{"compound": "Si0.5Ge0.5(100)-(2×1), with one Cl on each dimer atom", "system": "etch step (*Si)2SiCl2 + HCl(g) → (*Si)SiCl3 + *SiH (HCl breaking the Si-Si back bond; once the site has reacted with 1 HCl), at the Si that starts bonded to Cl at 2.06, Cl at 2.07, Si at 2.36 and Si at 2.38 Å, whose 2.38 Å bond breaks, 1.22 nm² cell", "method": "r2SCAN+rVV10", "remark": "includes the strain of a crowded layer; one random arrangement of the alloy; other bonds change too", "μ⊥(TS) − μ⊥(initial surface) per cell, positive toward the vacuum [e Å]": -0.02, "transition-state Hirshfeld charge of the reacting chlorine atom [e]": -0.08, "transition-state Hirshfeld charge of the reacting hydrogen atom [e]": -0.02}
{"compound": "Si(100)-2×1 slab with the dangling bond of every dimer atom saturated by one H", "system": "reaction Si-H* + LaCp3 → Si-La(C5H5)2* + CpH (ligand exchange on a hydrogen-ended surface), calculated in a cell of 1.18 square nanometers", "method": "r2SCAN+rVV10", "change in the slab's outward dipole per supercell on going from the initial surface to the saddle point [e Å]": 0.33, "Δμ⊥ per cell after the step vs. the surface before it (positive outward, any gas product removed) [e Å]": 0.44}
{"compound": "I-Ge(100) surface (2×1, 1 I on each dimer atom)", "system": "etch step F2(g) → F (on a further I) + F (on a further I), with none of the surface's bonds parted, and I-I formed (the first reaction of F2 near the Ge-Ge dimer bond of (*Ge)2(*GeI)GeI), computational cell spanning 1.28 nm² in the surface plane", "method": "r2SCAN+rVV10", "outward supercell dipole with surface-bound products minus that of the starting surface [e Å]": -0.39}